First-principles data

the reaction COOH* → CO2* + H* on Si-terminated tetragonal MoSi2(112) was studied in optB88-vdW//rev-vdW-DF2 (remark: the same calculation in rev-vdW-DF2 missed its lab check), where its activation barrier from the adsorbed reactant equals 0.17 eV.

Mo((CH3)3CNH)(NH2)(ad) → Mo(NH2)(ad) + (CH3)3CNH(ad) (β-Mo2N(001) slab, Mo/N termination) was studied in r2SCAN+rVV10//rev-vdW-DF2 (remark: the same calculation in rev-vdW-DF2 missed its lab check; the program warned about an electronic state), where its activation barrier from the adsorbed reactant equals 1.02 eV.

Within rev-vdW-DF2, CHCHCHCCHCHC* → CCHCHCCHCHC* + H* on Rh(211) (remark: this method missed its lab check) is found to have an activation barrier from the adsorbed reactant of 0.12 eV.

Within r2SCAN+rVV10//rev-vdW-DF2, the surface reaction Al(CH3CH(CH2)CH3)F2(ads) → Al(CH3CH(CH2)CH3)F(ads) + F(ads) on aluminum-terminated Al3Ti(110) (remark: the same calculation in rev-vdW-DF2 missed its lab check) is found to have an activation barrier from the adsorbed reactant of 0.70 eV and an energy of the transition state relative to the gas-phase reactant of -1.52 eV.

the reaction cyclo[C(CHCH)CHCHCHCHCH]* → cyclo[C(CHCH)CCHCHCHCH]* + H* on Ru(10-15) was studied in r2SCAN+rVV10//rev-vdW-DF2 (remark: the same calculation in rev-vdW-DF2 missed its lab check), where its activation barrier from the adsorbed reactant equals 0.72 eV.

the reaction AlHCl* → AlCl* + H* on Ir(111) was studied in rev-vdW-DF2 (remark: this method missed its lab check; a bond is so stretched that an adsorbate may be little more than its pieces), where its activation barrier from the adsorbed reactant equals 0.16 eV.

Within RPBE//rev-vdW-DF2, the reaction CHCHCHCHC* → CHCHCHC* + CH* on Si-terminated C54-TiSi2(111) (remark: the surface itself rearranges) is found to have an activation barrier from the adsorbed reactant of 1.78 eV.

the reaction cyclo[C(CCH2)CHCH(O)CHCHCH]* → cyclo[C(CCH)CHCH(O)CHCHCH]* + H* on Mo(111) was studied in rev-vdW-DF2 (remark: this method missed its lab check), where its activation barrier from the adsorbed reactant equals 0.43 eV.

Within rev-vdW-DF2, Al(CH2CHCH2)Cl2* → Al(CH2CHCH2)Cl* + Cl* on Al/Ni-terminated NiAl(110) (remark: this method missed its lab check) is found to have an activation barrier from the adsorbed reactant of 0.36 eV and an energy of the transition state relative to the gas-phase reactant of -1.55 eV.

Within RPBE//rev-vdW-DF2, Ti(NH3)I* → Ti(NH2)I* + H* on N/Ti-terminated TiN(100) is found to have an activation barrier from the adsorbed reactant of 0.70 eV.

Within r2SCAN+rVV10//rev-vdW-DF2, Al(C2H5)3Cl* → Al(C2H5)3* + Cl* on Al/Rh-terminated RhAl(110) (remark: the same calculation in rev-vdW-DF2 missed its lab check; the barrier may be too low, as DFT didn't follow the whole path) is found to have an activation barrier from the adsorbed reactant of 0.39 eV.

Within rev-vdW-DF2, Cl atom transfer from adsorbed SiClF2 to the Si-terminated (112) surface of tetragonal WSi2, leaving SiF2* (remark: this method missed its lab check; the saddle has no imaginary mode on a rigid slab; the surface itself rearranges) is found to have an activation barrier from the adsorbed reactant of 0.19 eV.

Within r2SCAN+rVV10//rev-vdW-DF2, HN(CH3)2* → N(CH3)2* + H* on Al/Sc-terminated Al3Sc(111) (remark: the same calculation in rev-vdW-DF2 missed its lab check) is found to have an activation barrier from the adsorbed reactant of 1.19 eV and an energy of the transition state relative to the gas-phase reactant of -0.04 eV.

SiF2N(CH3)2* → N(CH3)2* + SiF2* on Si-terminated IrSi(011) (lattice parameters b < a < c) was studied in optB88-vdW//rev-vdW-DF2 (remark: the same calculation in rev-vdW-DF2 missed its lab check), where its activation barrier from the adsorbed reactant equals 0.55 eV.